| crystal | space group | system | theory | result |
|---|---|---|---|---|
| Co2NiAl | Fm-3m | +1.6% uniaxial strain along [111] | LDA (VWN) | density of states within about 0.2 eV of the Fermi level 1.095 states/eV per atom; mean Fermi velocity 1.900 10⁵ m/s; spin polarisation near the Fermi level -59.50 %; largest spin moment on one atom 0.921 μB |
| Ga2B2As3Sb | P3m1 | - | MS2 | density of states within about 0.2 eV of the Fermi level 0.154 states/eV per atom |
| TiWAl6 | C2/m | -1% strain applied along the [100] axis | DFT-PBEsol | density of states within about 0.2 eV of the Fermi level 0.236 states/eV per atom; energy relative to the unstrained cell 1.226 meV/atom; uniaxial stress, positive in tension -2.563 GPa |
| CoRuAl | P3m1 | - | DFT-PBEsol | density of states within about 0.2 eV of the Fermi level 0.976 states/eV per atom; spin polarisation near the Fermi level -31.42 %; shear modulus (Hill average) 100.2 GPa; Young's modulus (Hill average) 256.3 GPa; elastic constant C11 341.1 GPa; elastic constant C12 137.6 GPa |
| WNi5Al4 | P4/mmm | +1.5% biaxial strain parallel to (001) | DFT-PBEsol | density of states within about 0.2 eV of the Fermi level 0.598 states/eV per atom; energy relative to the unstrained cell 3.739 meV/atom; mean in-plane stress, positive in tension 3.242 GPa |
| Ca2MgPt4Ge3 | P-4m2 | -3% biaxial strain parallel to (110) | DFT-r2SCAN | density of states within about 0.2 eV of the Fermi level 0.424 states/eV per atom; mean in-plane stress, positive in tension -0.740 GPa |
| Au3InBi | P3m1 | +3% equibiaxial strain in (0001), other strain components zero | WC | density of states within about 0.2 eV of the Fermi level 0.382 states/eV per atom; mean in-plane stress, positive in tension 5.145 GPa |
| ordered SrRhGe0.5Si0.5 | P4mm | -2% biaxial strain parallel to (001) | DFT (LDA) | density of states within about 0.2 eV of the Fermi level 0.522 states/eV per atom |